DFT results

crystal; symmetry; system; functional; remark; result
ZnCdCu₂F₈; I422; -; r2SCAN meta-GGA; -; magnetization M 0.17 μ_B/atom
NaCl-type YS; -; -; r²SCAN+rVV10; doubtful: it includes the strain energy of another functional's geometry; ΔEf -2.36 eV per atom
MoWO₆; P4mm; vanadium incorporated on the Mo sublattice, 1 in 4; HSE03; -; "calculated widest DOS gap near the Fermi level EF 0.602 eV; calculated HOMO-LUMO energy gap ΔEHL 0.000 eV; M_tot per cell 0.999 μ_B; highest spin moment of any atom 0.107 μ_B"
marcasite FeTe₂ (010); Pnnm; 18.5 Å film; WC; doubtful; N(E) within ~0.2 eV of EF 0.556 states/eV per atom
KAlF₄; -; (100) film, about 7 Å thick (on the ordered crystal's own axes), with Br for the outermost F; DFT (PBE); -; "mean nearest-neighbour (NN) spacing 1.999 angstrom; geometric thickness (center to center of the outermost atoms) 7.974 angstrom; shortest interatomic distance between a substituted site and the remainder of the film 2.332 angstrom"
4H-SiC (101̄0); -; 10.7 Å film, hydrogen-capped; r2SCAN meta-GGA; -; ionisation energy 5.17 eV
PbCdTe2; R-3m; -; DFT (PBEsol); -; "cell length a 4.394 angstrom; unit-cell parameter c 21.42 angstrom"
HfSnO₄ (010); P2₁/m; 6.9 Å film; RPBE; doubtful: it includes the strain energy of another functional's geometry; surface formation energy 0.98 J/m2